With HSE06-D3(BJ)//r2SCAN+rVV10, we obtain for the reaction O-H* + InEt3 → O-InEt2* + C2H6 (first ligand exchange) on α-Al2O3(0001) bearing 15.3 bridging OH per nm² (hydroxylated) (1.37 nm² supercell) a slab LUMO energy relative to vacuum after the reaction step (any gaseous product removed) of -0.97 eV.

Calculations on the reaction N-H* + AlMeCl2 → N-AlCl2* + CH4 (first ligand exchange) on (0001)-oriented beta-Si3N4 with surface concentrations of 6.0 NH2/nm2 and 6.0 NH/nm2 (1.50 nm² supercell) with HSE06-D3(BJ)//r2SCAN+rVV10 yield a slab LUMO energy relative to vacuum after the reaction step (any gaseous product removed) of -1.36 eV.

With HSE06-D3(BJ)//r2SCAN+rVV10, we obtain for the etch step (*O)3Si(OSi(CH3)3) + HF(g) + HF(g) → (*O)2SiF(OSi(CH3)3) + *OH + HF(g) (HF breaking the Si-O back bond, with a second HF as the proton's relay) on amorphous SiO2 terminated by -OSi(CH₃)₃ at 2.1 nm⁻² and -OH at 2.1 nm⁻² (scission of the 1.66 Å bond at the Si with starting Si-O bonds of 1.60, 1.60, 1.66 and 1.66 Å, in-plane cell area 1.45 nm²) (remark: one patch of a glass that a learned potential made; one site of one small amorphous model; the reference surface relaxed to a lower form) a lowest unoccupied energy level of the slab relative to vacuum after the reaction step and removal of any gaseous product of -0.86 eV.

With r2SCAN+rVV10, we obtain for the etch step (*Ge)SiH2(OH) + HCl(g) → *GeH + SiH2Cl(OH)(g) (HCl breaking the last Si-Ge back bond) on Ge(111) with a monolayer of H (one on each outermost Ge atom) (1.25 nm² surface cell) (remark: its k-points omit Γ, so the gap may be too wide) a lowest unoccupied energy level of the slab relative to vacuum after the reaction step and removal of any gaseous product of -3.20 eV.

Calculations on the reaction Si-H* + Sn(iPr)(NMe2)3 → Si-Sn(iPr)(NMe2)2* + HNMe2 (ligand exchange on a hydrogen-ended surface) on Si(100)-2×1 fully terminated by H–Si–Si–H dimers (1.18 nm² supercell) with r2SCAN+rVV10 (remark: its k-points omit Γ, so the gap may be too wide) yield a slab LUMO energy relative to vacuum after the reaction step (any gaseous product removed) of -3.34 eV.

With HSE06-D3(BJ)//r2SCAN+rVV10, we obtain for the reaction OH* + AcOH → OAc* + H2O (surface group's replacement) on amorphous InGaZnO4 with 6.9 OH per nm² (1.16 nm² cell) (remark: one patch of a glass that a learned potential made) a slab LUMO energy relative to vacuum after the reaction step (any gaseous product removed) of -3.48 eV.